Computed values

[r2SCAN+rVV10] otherwise H-covered Si(001)-2×1, band of the rock of SiH2 bonded to C and Cl (mixed with the antisymmetric Si-C stretch of C bonded to four Si; skeletal bend at Si bonded to C, Cl and two Si; one mode per cell) at the reacting site after the step SiH2Cl2(g) → SiH2Cl* + Cl* (at the two atoms of one dimer (bare Si and bare C)), 2.4 nm² cell (remark: the product may have lower forms): vibrational frequency in the harmonic approximation = 638 cm⁻¹, harmonic frequency ω of the deuterated analog (D for H) = 616 cm⁻¹
[r2SCAN+rVV10] hydroxylated α-Al2O3(0001) (15.3 bridging OH/nm²), band of the O-H stretch of OH bonded to two Al (the higher in wavenumber of 2 such; 2 modes per cell) at the reacting site before the step O-H* + SiH2Cl2 → O-SiH2Cl* + HCl, cell area 1.4 nm² (remark: such values missed their lab check in r2SCAN+rVV10): intensity-weighted ⟨ν̃_harm⟩ = 3865 cm⁻¹, anharmonicity-corrected wavenumber (Morse model) = 3678 cm⁻¹, harmonic frequency ω of the deuterated analog (D for H) = 2813 cm⁻¹
[PBEsol at r2SCAN's lattice] alpha-quartz SiO2 (space group No. 154), V_O–C_Si pair, charge +2, C1 symmetry, local vibrational mode: the 2nd highest of 2 found about its light atoms (remark: its lab check passed, but had no case like this; further local modes may be missing): vibrational frequency in the harmonic approximation = 1477 cm⁻¹
[r2SCAN+rVV10] β-Si3N4(0001) with 6.0 NH2 and 6.0 NH per nm², band of the antisymmetric N-H stretch of weakly hydrogen-bonded NH2 bonded to Si (4 modes per cell) at the reacting site after the step N-H* + MoF6 → N-MoF5* + HF, 1.5 nm² cell (remark: such values missed their lab check in r2SCAN+rVV10; the product may have lower forms): intensity-weighted ⟨ν̃_harm⟩ = 3612 cm⁻¹, harmonic frequency ω of the deuterated analog (D for H) = 2662 cm⁻¹
[rev-vdW-DF2] AlN(10-10) with NH2 and H coadsorbed one per site on all first-layer Al and N atoms respectively, band of the antisymmetric deformation of CH3 bonded to N (mixed with the antisymmetric deformation of CH3 bonded to C; scissor of CH2 bonded to C and N; 7 modes per cell) at the reacting site after the step N-H* + Hf(NEtMe)4 → N-Hf(NEtMe)3* + HNEtMe, cell area 0.9 nm² (remark: the product may have lower forms): intensity-weighted ⟨ν̃_harm⟩ = 1438 cm⁻¹
[PBEsol] hydroxyl-terminated monoclinic HfO2(-111) with 2.3 terminal and 2.3 bridged OH per nm², band of the bend of OH bonded to Hf (one mode per cell) at the reacting site before the step O-H* + SiMe3(NMe2) → O-SiMe3* + HNMe2, cell area 1.3 nm² (remark: such values missed their lab check in r2SCAN+rVV10): vibrational frequency in the harmonic approximation = 685 cm⁻¹
[rev-vdW-DF2] Si0.25Ge0.75(001)(2×1) with chemisorbed H on all spectator sites, band of the antisymmetric Ge-H stretch of GeH3 bonded to Si (4 modes per cell) at the reacting site after the step Ge2H6(g) → GeH3* + GeH3* (at the two atoms of one dimer (bare Si and bare Si)), cell area 2.5 nm² (remark: the product may have lower forms): intensity-weighted ⟨ν̃_harm⟩ = 2062 cm⁻¹
[r²SCAN] 4H-SiC, Ti_Si–C_Si pair, 4H polytype, charge 0, C1 symmetry, local vibrational mode: the 4th highest of 5 found about its light atoms, mostly of atoms other than the defect's C, in a phonon gap (remark: its lab check passed, but had no case like this; the defect has a further local mode, which wasn't calculated): vibrational frequency in the harmonic approximation = 683 cm⁻¹, harmonic vibrational wavenumber after ¹²C → ¹³C isotopic substitution of the defect's C = 682 cm⁻¹, harmonic frequency with one ¹²C atom 1.63 Å from the defect's C replaced by ¹³C = 672 cm⁻¹